Measurements on unstrained CaSO4 (anhydrite, Cmcm) find a static permittivity of 6.5 (at MHz frequencies). DFT-PBEsol predicts that anhydrite (CaSO4) (Cmcm) (-2.4% biaxial strain in the (001) plane) has a static εr of 7. r2SCAN+rVV10 predicts that a two-dimensional (2D) nanosheet of Mo3S5Te has a harmonic mean of the directional hole effective masses of 0.647 mₑ.